DFT results

Ti substituting for Cu at the (112)[11̄0] symmetric tilt grain boundary in θ-CuAl₂, 1.21 solute atoms per nm² by DFT (r2SCAN) (remark: not checked against measurements; may include another fault beside the boundary; a lower structure may exist) → segregation energy from the same sort of site in bulk CuAl2 (negative if bound) (most stable site) -1.45 eV